We ran DD-r2SCAN on a V<sub>O</sub>-V<sub>O</sub> pair in monoclinic gallium oxide (on O bonded to 3 Ga at 1.91 Å on average and O bonded to 3 Ga at 1.87 Å on average, magnetization 0 μB per cell at charge +2 and 1 μB per cell at charge +1) (remark: one charge is never the lowest (negative U)) and found that its ΔQ in the one-dimensional configuration coordinate diagram (+2/+1) is 5.05 amu^½ Å and its maximum displacement of any atom between the q = +2 and q = +1 geometries is 0.54 Å.
When the conversion of [Mn(H<sub>2</sub>O)<sub>6</sub>]²⁺ to the neutral complex [Mn(SO<sub>4</sub>)(H<sub>2</sub>O)<sub>5</sub>] in aqueous solution by uptake of SO<sub>4</sub>²⁻ and loss of H<sub>2</sub>O (ligand, in any protonation state: sulfate) is calculated with ωB97M-V/SMD//B3LYP-D4 with no outer waters (remark: this method missed its lab check; the method's mean absolute error on like measurements is 8.1 log units), the log10 of the stability constant at 25 °C is 9.8 and the standard Gibbs free energy of reaction at 25 °C is -56.2 kJ mol⁻¹.
When the reaction Si-CH3 + H2 → Si-H + CH4 of one molecule with one Si-CH3 bond in porous organosilicate glass (SiCOH) with two methyl groups to three Si (modelled as Si27C18O45H54) (at one 1.84 Å bond picked for a low transition state, with the attacked Si bonded to 3 O and 1 C, and the leaving C to 3 H and 1 Si at angles of 109°, 111° and 112° to the bond, before the molecule comes) is calculated with r2SCAN+rVV10 (remark: the glass is a bond-switching model), the atoms-in-molecules (AIM) charge on the Si undergoing attack is 3.15 e and the Bader charge on the leaving C atom is -0.78 e.
We ran r²SCAN on an O atom (neighbours Zn at 1.92 Å (which has 4 O), Zn at 1.95 Å (4 O), Zn at 1.96 Å (4 O), Zn at 2.10 Å (3 O); 2.55 Å from the defect) at interstitial H (charge -1; as H on metal; nearest metals Zn at 1.7 Å, Zn at 2.0 Å, Zn at 2.2 Å, Zn at 3.0 Å and Ga at 3.2 Å) in amorphous ternary oxide containing gallium and zinc in a mole ratio of 1 to 5 (remark: not checked against measurements; a learned potential made the glass; usually not the lowest form at this charge; without the cell's charged background, about 0.2 eV higher per unit of positive charge; with the core hole its sign may differ) and found that its O 1s XPS binding energy shift (initial-state approximation) referenced to the mean of all O sites in the defect-free film is -0.37 eV and its initial-state oxygen 1s core-electron binding energy minus that of the same atom without the defect is -0.69 eV.
We ran GGA-PBEsol on the band of the scissor of SiH2 bonded to Ge and Si (one mode per cell) at the reacting site after the step Si2H6(g) → Si2H5* + H* (at two bonded surface atoms (bare Ge and bare Ge)) on Ge(110) covered with hydrogen except at the reacting site (cell area 1.4 nm²) (remark: the product may have lower forms) and found that its harmonic wavenumber is 855 cm-1.
When the band of the scissor of NH2 bonded to Si (mixed with the antisymmetric deformation of CH3 bonded to N; one mode per cell) at the reacting site after the step N-H* + SiMe2(NMe2)2 → N-SiMe2(NMe2)* + HNMe2 on NH<sub>2</sub>/NH-terminated β-Si<sub>3</sub>N<sub>4</sub>(0001) (6.0 NH<sub>2</sub> nm⁻², 6.0 NH nm⁻²) (cell area 1.5 nm²) is calculated with r2SCAN+rVV10 (remark: not checked against measurements; the product may have lower forms), the infrared intensity per cell for polarization perpendicular to the surface is 6.3 km/mol.
When the formation of Co(TMEDA)Cl* and AlClI<sub>3</sub>* from Co(TMEDA)Cl<sub>2</sub>* and AlI<sub>3</sub>* over Al/Co-terminated CoAl(110) (tmeda: tetramethylethylenediamine) is calculated with harmonic transition-state theory on rev-vdW-DF2 (remark: this method missed its lab check on barriers; only an estimate, as no saddle converged; further bonds break past the saddle), the base-10 logarithm of the per-site reverse rate constant in s⁻¹ at 300 °C and unit coverages is 11.5.
When a Ga atom (bonded to 4 O; 3.06 Å from the defect) at interstitial H (charge +1; as a hydroxyl; nearest metals Zn at 2.2 Å, Ga at 2.5 Å, Ga at 2.8 Å, Zn at 2.8 Å and In at 3.0 Å) in non-crystalline In–Ga–Zn oxide with [In]:[Ga]:[Zn] = 3:1:2 is calculated with LAK on r2SCAN geometries (remark: such values missed their lab check; a learned potential made the glass; the sign means little, as η is near 1), the C_Q(⁷¹Ga) is 11.1 MHz.
We ran r²SCAN on an H atom (neighbours Ga at 1.67 Å (which has 4 O), Zn at 1.68 Å (4 O); nearest O at 2.42 and 2.63 Å) at interstitial H (charge -1; as H on metal; nearest metals Ga at 1.7 Å, Zn at 1.7 Å, In at 3.0 Å, Ga at 3.0 Å and In at 3.2 Å) in non-crystalline In–Ga–Zn oxide with [In]:[Ga]:[Zn] = 2:2:1 (remark: such values missed their lab check, which had only other elements; a learned potential made the glass; usually not the lowest form at this charge; includes a lasting rearrangement of the glass) and found that its ²H quadrupolar coupling constant (C_Q) is 0.063 MHz and its quadrupole asymmetry parameter η is 0.52.
When V<sub>Si</sub> in 4H-silicon carbide in P6<sub>3</sub>mc (4H polytype, charge -3, spin 1/2, on the quasi-cubic site of Si, about Cs symmetry, nucleus: Si with 4 C at 1.83 to 1.91 Å, 1.83 Å from the atom with the most spin, mean of 2 alike) is calculated with HSE (remark: the isotropic part lacks core polarization), the ²⁹Si isotropic hyperfine coupling constant is 32.5 MHz and the anisotropic ²⁹Si hyperfine constant b (A∥ = a + 2b) is 0.74 MHz.
We ran r2SCAN+rVV10 on a free-standing (001) slab of polar orthorhombic (Pca21) ZrO<sub>2</sub> with 4 cation layers (c as polar axis, F⁻ bound to the positive polar surface and F on O sites of the negative one, areal density 1 per 27 Å² each) (remark: not checked against measurements; the k-mesh can miss a band edge) and found that its IP of the P+ surface is 6.23 eV, its IP on the negative side of the polarization is 7.35 eV, its χ (P⁺ surface) is 2.70 eV, its depth of the conduction band minimum below the vacuum level of the negative polar face is 3.83 eV and its calculated band gap (counting any surface states) is 3.53 eV.
When the formation of RuH<sub>2</sub>(CH<sub>2</sub>CHCH<sub>2</sub>)<sub>2</sub> from Ru(CH<sub>2</sub>CHCH<sub>2</sub>)<sub>2</sub> and H<sub>2</sub> by gas-phase oxidative addition is calculated with PBE0-D3(BJ)//ωB97X-D3(BJ) (remark: the same calculation in ωB97M-V missed its lab check on activation energies), the 298 K enthalpy of the transition structure for elementary step 2 of 2 on the singlet PES relative to infinitely separated reactants is -70.9 kJ mol⁻¹.